Calculated properties

## N on O's site with added H near the interface of amorphous HfO2 on amorphous InGaZn4O7, 6.7 Å into the amorphous InGaZn4O7 from interface 1
hybrid DFT (HSE06) results
remark: one site in one model; not checked against measurements
binding energy versus interstitial H 5.8 Å into amorphous InGaZn4O7, positive if bound, n-type limit with E_F at the a-InGaZn4O7 CBM: 1.10 eV